Calculated properties

- Pm6CdIn5 (Immm): r2SCAN, with independent particles k (film, λ = 248 nm) 1.82, film n at 248 nm 1.35
- Mn6Si2B (P-62m): r2SCAN, with independent particles k (film, λ = 248 nm) 1.76, film n at 248 nm 2.15